Computed values

Q: What does optB88-vdW//rev-vdW-DF2 give for the reaction CHCHCCH* → CHCHC* + CH* on Rh(111) (remark: the same calculation in rev-vdW-DF2 missed its lab check)?
A: The activation barrier from the adsorbed reactant is 1.28 eV.

Task: estimate the RPBE//rev-vdW-DF2 result for the reaction Ru(CH2CHCHCH2)(PhEt)* → Ru(cyclo[C(CHCH3)CHCHCHCHCH])(CH2CHCHCH2)* + H* on Ru(0001) precovered with 0.6 PhEt per nm² (1.59 nm² cell, PhEt: ethylbenzene) (remark: the reactant is unbound in this method, so this means little).
Answer: activation barrier from the adsorbed reactant 0.39 eV

Q: What does optB88-vdW//rev-vdW-DF2 give for MoCl5(a) → MoCl4(a) + Cl(a) on the Mo(110) surface with a preadsorbed chlorine density of 5.3 atoms/nm² (cell cross-section 1.12 nm^2) (remark: the same calculation in rev-vdW-DF2 missed its lab check on clean surfaces' barriers; the layer rearranges into a higher form than its reference, and a lower one may exist; it may split as it lands; the barrier may be too low, as DFT didn't follow the whole path)?
A: The activation barrier from the adsorbed reactant is 0.28 eV and the reverse activation barrier from the separately adsorbed products is 1.40 eV.

Task: estimate the r²SCAN+rVV10//rev-vdW-DF2 result for PF2O(ads) → PF2(ads) + O(ads) on the Ir(111) surface (remark: the same calculation in rev-vdW-DF2 missed its lab check).
Answer: activation barrier from the adsorbed reactant 1.92 eV

Q: What does r²SCAN+rVV10//rev-vdW-DF2 give for SiH2CH3(ads) → SiHCH3(ads) + H(ads) on Si-terminated NiSi2(111) (remark: the same calculation in rev-vdW-DF2 missed its lab check)?
A: The activation barrier from the adsorbed reactant is 0.85 eV.

Task: estimate the optB88-vdW//rev-vdW-DF2 result for the reaction SiCl2SiCl3* → SiCl3* + SiCl2* on Si-terminated tetragonal MoSi2(112) precovered with 7.3 N per nm² (cell cross-section 1.24 nm^2) (remark: the same calculation in rev-vdW-DF2 missed its lab check on clean surfaces' barriers; the surface itself rearranges; the layer has a lower arrangement that the search missed; may include a further rebuilding of the surface; a lower path, on which other bonds change too, may exist).
Answer: activation barrier from the adsorbed reactant 1.46 eV